First-principles data

## HfO2 (Pca21), Ti on Hf's site next to Zr on Hf's site, charge +1, spin 1/2, about C1 symmetry, nucleus: O with 3 Hf at 2.05 to 2.15 Å, 2.71 Å from the atom with the most spin
DD-PBE0 on HSE06 geometries results
remark: a lower, rearranged state exists; the electron may be partly the host's own
¹⁷O isotropic hyperfine coupling constant: -5.57 MHz
anisotropic ¹⁷O hyperfine coupling constant b (A∥ = a + 2b): -6.76 MHz
¹⁷O quadrupole coupling constant: 1.01 MHz
atomic spin population (Voronoi partitioning): 0.038 electrons

## α-Al2O3, Pt at the Al position, charge -1, spin 1, about C3 symmetry, nucleus: O with 4 Al at 1.81 to 2.01 Å, 4.23 Å from the atom with the most spin, mean of 3 alike
hybrid DFT (HSE06) results
¹⁷O isotropic hyperfine coupling constant: -2.41 MHz
anisotropic ¹⁷O hyperfine coupling constant b (A∥ = a + 2b): -0.45 MHz
atomic spin population (Voronoi partitioning): 0.005 electrons
PAW-sphere s spin population of the atom: 0.001 electrons
local p-channel spin population (PAW-sphere projection): 0.003 electrons